DFT results

antimony substituting for silicon at the Σ3 (112)[1-10] symmetric tilt grain boundary in fluorite CoSi2 (lowest-energy site, one solute atom per 1.04 nm²) was studied in r²SCAN, where its solute-to-nearest-Co distance for the Sb solute equals 2.41 Å, its solute-to-nearest-Si distance for the Sb solute equals 2.64 Å, its Bader charge on the Sb solute atom equals 0.17 e and its Voronoi volume of the Sb solute equals 18.3 Å3.